Computed values

PET-OMat-S (machine-learned potential) run on Ru2NbTi (space group P4/mmm), -2.25% uniaxial strain along [110], other dimensions held finished: frequency of the lowest Γ-point optical mode (negative values denote imaginary frequencies) = 136.3 1/cm
PET-OMat-S (machine-learned potential) run on ScBN2 (space group P3m1) finished: frequency of the lowest Γ-point optical mode (negative values denote imaginary frequencies) = -65.62 1/cm